DFT results

When Al<sub>2</sub>Ti (111) (Fm-3m) (14.2 Å film) is calculated with vdW-DF-cx (remark: doubtful: it includes the strain energy of another functional's geometry), the γ<sub>surf</sub> is 0.61 J/m².

When ThCr2Si2-type BaPd<sub>2</sub>As<sub>2</sub> (100) (I4/mmm) (9.0 Å film) is calculated with DFT (PBE), the γ<sub>surf</sub> is 0.61 J/m².

We ran DFT (PBEsol) on ZrSiC<sub>2</sub> (11-20) (P3m1) (6.6 Å film) (remark: doubtful: the cells may differ in a second way, such as a distortion that only some of them made, so their differences needn't come from the stated change) and found that its γ<sub>surf</sub> is 1.45 J/m².

When CdZnS<sub>2</sub> (11-20) (P3m1) (3.9 Å film) is calculated with PET-OMat-S+D3(BJ) (machine-learned potential), the γ<sub>surf</sub> is 0.46 J/m².

We ran DFT (r2SCAN) on Ni<sub>2</sub>GeSi (010) (P2<sub>1</sub>/m) (3.4 Å film) (remark: doubtful: it includes the strain energy of another functional's geometry) and found that its γ<sub>surf</sub> is 1.43 J/m².

We ran DFT (PBE) on LiFeF<sub>4</sub> (100) (Cmmm) (9.7 Å film) (remark: not the ground state) and found that its γ<sub>surf</sub> is 1.31 J/m².

When C54 TiGe<sub>2</sub> (001) (Fddd) (10.9 Å film) is calculated with MACE-MPA-0 (machine-learned potential), the γ<sub>surf</sub> is 1.42 J/m².

When the (100) surface of MnCoF4 (Cmmm) (6.7 Å film) is calculated with DFT (PBEsol) (remark: not the ground state), the γ<sub>surf</sub> is 0.45 J/m².

We ran DFT (PBEsol) on PdInSn<sub>2</sub> (11-20) (P-3m1) (8.9 Å film) and found that its γ<sub>surf</sub> is 0.70 J/m².

We ran DFT (PBE) on the (001) surface of LiAlO2 (P41212) (7.8 Å film) (remark: doubtful: it includes the strain energy of another functional's geometry) and found that its γ<sub>surf</sub> is 1.62 J/m².

When the (11-20) surface of Pb3SSeTe (P3m1) (10.9 Å film) is calculated with PET-OMAD-S (machine-learned potential), the γ<sub>surf</sub> is 0.46 J/m².

When InAlN<sub>2</sub> (010) (Pmc2<sub>1</sub>) (17.3 Å film) is calculated with DFT (r2SCAN) (remark: doubtful: it includes the strain energy of another functional's geometry), the γ<sub>surf</sub> is 1.71 J/m².

When NaSnP (11-20) (P6<sub>3</sub>mc) (5.8 Å film) is calculated with DFT-LDA, the γ<sub>surf</sub> is 0.64 J/m².

When RuS<sub>2</sub> (001) (Pnnm) (19.8 Å film) is calculated with DFT (r2SCAN), the γ<sub>surf</sub> is 1.58 J/m².

We ran SevenNet-0 (machine-learned potential) on HgAg<sub>3</sub> (111) (Pm-3m) (9.4 Å film) and found that its γ<sub>surf</sub> is 0.51 J/m².

When tetragonal HfO<sub>2</sub> (100) (5.3 Å film) is calculated with SevenNet-0 (machine-learned potential), the γ<sub>surf</sub> is 1.60 J/m².

When LaRu<sub>2</sub>P<sub>2</sub> (101) (I4/mmm) (11.3 Å film) is calculated with DFT (PBEsol), the γ<sub>surf</sub> is 1.74 J/m².

When Ga<sub>3</sub>AlN<sub>4</sub> (010) (Cm) (6.3 Å film) is calculated with DFT (PBEsol), the γ<sub>surf</sub> is 1.98 J/m².

When MnPtAs (110) (F-43m) (8.4 Å film) is calculated with DFT (PBEsol), the γ<sub>surf</sub> is 1.28 J/m².

When PdSe<sub>2</sub> (010) (Pa-3) (6.3 Å film) is calculated with DFT (r2SCAN) (remark: doubtful: it includes the strain energy of another functional's geometry), the γ<sub>surf</sub> is 0.06 J/m².

We ran MACE-MPA-0 (machine-learned potential) on MnP-type NiGe (010) (3.5 Å film) and found that its γ<sub>surf</sub> is 1.10 J/m².

We ran DFT (r2SCAN) on the (001) surface of Ni3Al4 (C2/m) (4.6 Å film) (remark: doubtful: it includes the strain energy of another functional's geometry) and found that its γ<sub>surf</sub> is 1.57 J/m².

We ran DFT (PBE) on TlGaSeTe (100) (P4/mbm) (12.7 Å film) and found that its γ<sub>surf</sub> is 0.12 J/m².

We ran r2SCAN+rVV10 on LaB<sub>6</sub> (111) (Pm-3m) (11.9 Å film) (remark: doubtful: it includes the strain energy of another functional's geometry) and found that its γ<sub>surf</sub> is 1.85 J/m².

We ran LAK on CaMgTe<sub>2</sub> (11-20) (P3m1) (11.8 Å film) (remark: doubtful: it includes the strain energy of another functional's geometry) and found that its γ<sub>surf</sub> is 0.33 J/m².

We ran DFT-LDA on the (11-20) surface of AlCu (P-6m2) (13.8 Å film) (remark: doubtful: it includes the strain energy of another functional's geometry) and found that its γ<sub>surf</sub> is 1.25 J/m².

When GeSc<sub>2</sub>SeTe<sub>3</sub> (010) (Imm2) (5.8 Å film) is calculated with DFT (PBEsol), the γ<sub>surf</sub> is 0.29 J/m².

We ran DFT (PBEsol) on TiAu<sub>4</sub> (110) (I4/m) (4.6 Å film) and found that its γ<sub>surf</sub> is 1.36 J/m².

We ran PET-OMat-S (machine-learned potential) on Sc<sub>3</sub>Ga<sub>2</sub>N<sub>5</sub> (001) (C2/m) (19.7 Å film) and found that its γ<sub>surf</sub> is 1.70 J/m².

We ran PBE+D3(BJ) on NaBiS<sub>2</sub> (11-20) (R-3m) (12.2 Å film) (remark: doubtful: it includes the strain energy of another functional's geometry) and found that its γ<sub>surf</sub> is 0.80 J/m².

We ran PET-OMAD-S (machine-learned potential) on the (010) surface of CaCdS2O8 (Amm2) (3.5 Å film) and found that its γ<sub>surf</sub> is 0.36 J/m².

When the (001) surface of high-temperature clinoenstatite (MgSiO3) (C2/c) (9.8 Å film) is calculated with MACE-MPA-0+D3(BJ) (machine-learned potential), the γ<sub>surf</sub> is 1.33 J/m².